Simulation summary

r2SCAN on r2SCAN+rVV10 geometries run on Al in place of Hf paired with a vacancy of O at the 180° domain wall on (110) in polar orthorhombic (Pca21) Hf0.5Zr0.5O2, with the tetragonal pattern reversed and the polar layers in register, cations ordered in planes that alternate along c, charge +1, defect at (0, 0, 0) and (0.25, -0.25, -0.25) of the non-polar parent's cell, 3-fold O site, one defect per 74 Å² of wall, wall moving with oxygen crossing the cation plane (remark: not checked against measurements; depends on the cell's width) finished: domain-wall propagation barrier in the absence of the defect, at equal wall area = 0.262 eV
r2SCAN + Landauer transport run on Mn-decorated Σ3 (111)[1-10] STGB of BCC Mo, substitutional at Mo site, 1.45 solute atoms/nm² (remark: this method missed its lab check on pure metals' clean boundaries; what a magnetic solute adds depends strongly on the functional; the functionals differ on the solute's moment; may not be converged) finished: spin-up channel area-specific resistance = 1.59 fΩ m², specific resistance, ↓ spin channel only = 1.59 fΩ m²
DFT (r2SCAN) run on one Cl atom replacing one O atom in a-InGaZnO4 cooled at a rate of 3 K ps⁻¹, charge +1, as a chloride ion, with Cl bonded to Zn at 2.31 Å, In at 2.51 Å, Ga at 2.62 Å, In at 2.69 Å (remark: a learned potential made the glass) finished: highest harmonic frequency from a partial Hessian of the defect atoms only = 279 cm-1, Bader charge on that Cl atom = -0.63 e
r2SCAN+rVV10 run on initially bare AlN(10-10), after adsorbing 1.1 HBr per nm², reaction HBr(g) → HBr(surface, split or whole), 0.93 nm² cell (remark: not checked against measurements) finished: mean energy change of the reaction on going from zero to this coverage = -3.52 eV
r2SCAN+rVV10 run on amorphous Si3N4 with 4.3 NH2 and 4.3 NH per 100 Å² of surface, bis(cyclopentadienyl)ruthenium adsorbed on a full inhibitor layer of butanal (bound by butanal → C4H8O*; 0.9 per nm²), slab cell with a surface area of 1.16 nm² (remark: one patch of a glass that a learned potential made; the slab has a lower form) finished: d_min(C_molecule–H_surface) = 2.37 Å, precursor Ru height above the top non-hydrogen atom of the undisturbed layer = -1.9 Å, net Bader charge on the adsorbed molecule = 0.01 e
B3LYP-D4/C-PCM run on ethylenediamine-promoted Si–Ge bond hydrolysis of the SiGe cluster model SiH2(GeH3)-GeH3 in water, 1 M etchant, 3 more waters treated explicitly, associative channel (remark: this method missed its lab check; ωB97M-V's barriers for Ge and SiGe are far above those from measured etch rates) finished: increase in Gibbs energy at 25 °C across the pair of points setting the barrier in ωB97M-V = 74.4 kJ/mol
optB88-vdW//rev-vdW-DF2 run on SiHCH3 on Si-terminated MnP-type RhSi(011), axes b < a < c (remark: the same calculation in rev-vdW-DF2 missed its lab check) finished: ΔEf (vs. CH4(g), SiH4(g), H2(g)) = -0.76 eV
PBEsol ΔSCF on r2SCAN+rVV10 geometries run on bare Ru(0001), Si atom (in C2H6FSi; bonded to F and 2 C, and to Ru of the surface) of reacted SiMe3F (split into C2H6FSi (on Ru) and CH3 (on Ru)), coverage 0.99 per nm² (remark: its lab check passed, but had no case like this; other products may be lower) finished: EB(Si 2p3/2) (EF = 0, calibrated to one experimental line) = 100.42 eV
rev-vdW-DF2 run on trimethyl(pyrrolidino)silane adsorbed on W(110), with half a layer of O in threefold hollows (2×1), coverage 0.88 per nm², intact (remark: not checked against measurements) finished: adsorption energy, negative when adsorption is favourable = -0.92 eV
B3LYP-D4/C-PCM with no outer waters run on C2H4O2 dissolved in water, singlet, protonated at carboxyl O; ligand, in any protonation state: acetate finished: highest normal-mode frequency (harmonic) = 3699 cm-1
transition-state theory on rev-vdW-DF2//r2SCAN+rVV10 run on amorphous SiO2 surface with an OH density of 4.1 nm⁻², reaction [C7H17NO2Si]H* + MoCl5 → [C7H17NO2Si]MoCl4* + HCl at a full inhibitor layer of (3-aminopropyl)triethoxysilane (bound by APTES + H* → SiC7H18NO2* + C2H6O; 1.4 per nm²), less one molecule per cell,, supercell area 1.45 nm², p_gas = 10 Pa (remark: not checked against measurements; an unconfirmed saddle; one patch of a glass that a learned potential made; the slab has a lower form; with estimated vibrations) finished: log10 of the rate constant from the adsorbed state in s⁻¹ at 400 °C = 2.3
binary-encounter-Bethe (BEB) theory on Hartree-Fock orbitals with an ωB97M-V threshold run on gaseous GaMe2(AsH3), name: (arsine)dimethylgallium (remark: not checked against measurements) finished: 50 eV total electron ionisation (EI) cross-section = 14.4 Å², 70 eV total electron ionisation (EI) cross-section = 14.7 Å², 100 eV total electron ionisation (EI) cross-section = 14.0 Å², 200 eV total electron ionisation (EI) cross-section = 10.8 Å², 500 eV total electron ionisation (EI) cross-section = 6.33 Å², 1000 eV total electron ionisation (EI) cross-section = 3.88 Å²
DD-RSH-CAM run on YAl3N4 (space group Cm), Cr on Y's site, an ordered alloy (remark: a charge may not be stable; this method missed its lab check) finished: max. stable charge state q = 2 e
harmonic transition-state theory on rev-vdW-DF2 run on reaction Cu(dmap)2* → Cu(CH3N(CH3)CH2CH(CH2)O)(dmap)* + H* on Al-terminated θ-CuAl2(001) precovered with 1.1 dmap per nm², 1.83 nm² cell, dmap: 1-dimethylamino-2-propoxide (remark: this method missed its lab check on clean surfaces' barriers; the surface itself rearranges; may be too fast, as any rise to the separated fragments isn't counted) finished: log10(kf/s⁻¹) at 200 °C = -3.8, log10(kf/s⁻¹) at 300 °C = -0.9, log10(kf/s⁻¹) at 400 °C = 1.1, log10 of the unblocked reaction probability per gas-surface encounter at 300 °C (no blocking by the layer) = 0.0
ωB97M(2)//ωB97M-V run on gas-phase reaction AlEt2Cl + H2O → AlEt2(OH) + HCl (remark: not checked against measurements; the saddle lies below the separated products; the reactants first form a complex; the barrier from the reactants' complex may be much higher) finished: ΔH^‡ at 298 K for one step, referenced to isolated reactants = 1.1 kJ/mol
LAK on r2SCAN geometries run on amorphous In-Ga-Zn oxide (In:Ga:Zn = 2:1:2), O atom (bonded to 2 In, 1 Ga and 1 Zn; 2.57 Å from the defect) at interstitial H (charge -1; as H on metal; nearest metals Zn at 1.6 Å, Ga at 1.8 Å, In at 3.0 Å, Zn at 3.5 Å and In at 3.5 Å) (remark: such values missed their lab check; a learned potential made the glass; usually not the lowest form at this charge; includes a lasting rearrangement of the glass) finished: oxygen-17 quadrupolar coupling C_Q = 2.58 MHz
DFT (r2SCAN) run on amorphous In-Zn mixed oxide with a molar In-to-Zn ratio of 1:5, O atom (bonded to 1 In and 3 Zn; 2.80 Å from the defect) at an O vacancy holding one H (charge +1; as H on metal; the missing O was bonded to 4 Zn; nearest metals Zn at 1.8 Å, Zn at 1.8 Å, Zn at 2.4 Å, Zn at 2.9 Å and Zn at 3.1 Å) (remark: not checked against measurements; a learned potential made the glass; without the cell's charged background, about 0.2 eV higher per unit of positive charge; with the core hole its sign may differ) finished: initial-state O 1s core-level binding energy shift relative to the O average in the defect-free film = 0.17 eV, initial-state chemical shift of the O 1s XPS binding energy from the same atom's defect-free value = -0.02 eV
DD-PBE0 on HSE06 geometries run on bixbyite indium oxide, complex formed by Sn substituting for In and an In-site vacancy, charge -1, spin 1/2, on the In site with 6 O at a mean 2.18 Å and the In site with 6 O at a mean 2.19 Å, about C1 symmetry, nucleus: In with 6 O at 2.12 to 2.23 Å, 4.7 Å from the atom with the most spin (remark: this charge is never the stable one) finished: Voronoi atomic spin population ρ = 0.000 electrons
ωB97X-D3(BJ) run on gaseous CuH2, name: copper dihydride finished: harmonic vibrational frequency of mode 1 of 3 (ascending order) = 638 cm-1, harmonic vibrational frequency of mode 2 of 3 (ascending order) = 1694 cm-1, harmonic vibrational frequency of mode 3 of 3 (ascending order) = 1821 cm-1
DFT (r2SCAN) run on amorphous In-Ga mixed oxide with a molar In-to-Ga ratio of 1:2, In atom (neighbours O at 2.07, 2.09, 2.13, 2.13, 2.21 and 2.53 Å; nearest metal Ga at 3.01 Å; 3.4 Å from the defect) at an O vacancy (charge +1; the missing O was bonded to 3 Ga; nearest metals Ga at 1.9 Å, Ga at 2.0 Å, Ga at 2.5 Å, In at 3.2 Å and Ga at 3.3 Å) (remark: a learned potential made the glass; it may ionize in a larger cell; this form is never the stable one in HSE06) finished: integrated s spin density within the atom's PAW sphere = 0.003 electrons, p-projected spin density integrated over the atomic PAW sphere = 0.001 electrons, local d spin magnetization in the PAW sphere = 0.000 electrons
DFT (r2SCAN) run on TiAl (space group P4/mmm), interstitial H, most stable site, H next to 2 Al and 4 Ti (remark: run without spin, though r2SCAN would give the crystal moments) finished: Bader charge on H = -1.00 e, hydrogen atomic volume V from Bader partitioning = 6.4 Å^3
RPBE run on Ge/Co(0001) (single adatom) (remark: the same calculation in r2SCAN+rVV10 missed its lab check on barriers) finished: Ed (hopping, easiest direction) = 0.016 eV
RPBE on PBEsol geometries run on aluminum (Al) (space group Fm-3m, no. 225), Ti on Al's site at the 1/2⟨110⟩ edge dislocation, 1/2⟨110⟩(111) slip system, dislocation line along ⟨112⟩, one defect every 9.8 Å along the dislocation (remark: the same calculation in r2SCAN missed its lab check; only the best place tried, as it's hardly bound or is repelled) finished: binding energy to the dislocation (positive = attractive) = -0.02 eV
rev-vdW-DF2 run on Mn substituting for one Ir atom 0.7 Å beneath the stepped Ir(211) surface (remark: this method missed its lab check on pure metals) finished: energy of substituting a free manganese atom for iridium, with the removed atom going to solid iridium = -4.61 eV, impurity segregation energy, E(this site) − E(same site type 4.6 Å deep) = -0.16 eV
r2SCAN+rVV10 on rescaled rev-vdW-DF2 geometries run on Ag_Mo defect 1.5 Å beneath the Si-terminated (110) surface of Mo3Si, Ag moves off-site on relaxation (remark: the same calculation in rev-vdW-DF2 missed its lab check on pure metals) finished: Ag-for-Mo substitution energy vs. solid silver and molybdenum = 1.76 eV, impurity segregation energy, E(this site) − E(same site type 4.1 Å deep) = -1.21 eV
PBEsol (partly with r2SCAN force constants) + T-matrix and Boltzmann transport run on silicon (Si), C interstitial, neutral charge state, defect density 1×10²⁰ cm⁻³ (remark: the same calculation in r2SCAN missed its lab check; rough, as its electronic state depends on the k-points; rough, as it relaxed to another structure than r2SCAN's; that move may be an artifact of one k-point; rough, as its distortion may be an artifact of one k-point) finished: LTC at room temperature with a 20 nm boundary MFP = 11.1 W m⁻¹ K⁻¹, LTC at room temperature with a 100 nm boundary MFP = 19.0 W m⁻¹ K⁻¹, LTC at room temperature with a 1000 nm boundary MFP = 26.2 W m⁻¹ K⁻¹
DFT (r2SCAN) run on gallium nitride (GaN) (space group P63mc, no. 186), B4 structure, fully relaxed (pure) shear in the (10-10)[-12-10] system finished: d_min(Ga–N) at peak stress (neighbor pairs of the unstrained lattice) = 1.92 Å, largest separation of initially neighbouring gallium and nitrogen atoms at the highest stress reached = 2.02 Å
hybrid DFT (HSE06) run on zinc-blende silicon carbide, Cd substituting for C, charge state +4 (remark: from a small supercell, whose images affect the defect strongly) finished: Cd–Si distance to the 4 nearest Si neighbors = 2.40 Å
ωB97M-V/SMD//B3LYP-D4 with 12 explicit outer waters run on [WO2Cl(OH)(H2O)2](aq), singlet octahedral complex finished: sum of IAO charges on the outer-shell water molecules = 0.29 e
DFT (r2SCAN) run on Sn at the Cu(111)/TaN(0001) coincidence interface with Ta-terminated WC-type TaN, most favourable interstitial site, a single solute atom per 0.66 nm², 4:3 in-plane cell ratio, misoriented by 30°, TaN strained -0.6%/-0.6% (remark: not checked against measurements; an idealized interface, with no sites tried inside the TaN) finished: energy change on moving the solute from a substitutional site in bulk Cu to the segregation site = 1.03 eV
PBE0-D3(BJ)//ωB97X-D3(BJ) run on gas-phase dissociative electron attachment e⁻ + MoCl3(OiPr) → MoCl2(OiPr)⁻ + Cl (remark: not checked against measurements) finished: 0 K thermochemical threshold energy = 1.81 eV
HSE06 on r2SCAN geometries run on amorphous In-Ga-Zn oxide (In:Ga:Zn = 3:1:1), O atom (of a hydroxyl; neighbours In at 2.13 Å (which has 6 O), In at 2.18 Å (6 O), In at 2.25 Å (6 O); H at 0.975 Å; 0.98 Å from the defect) at interstitial H (charge +1; as a hydroxyl; nearest metals In at 2.4 Å, In at 2.5 Å, In at 2.6 Å, Ga at 3.1 Å and In at 3.1 Å) (remark: such values missed their lab check; a learned potential made the glass) finished: oxygen-17 quadrupolar coupling C_Q = -5.49 MHz, ηQ = 0.15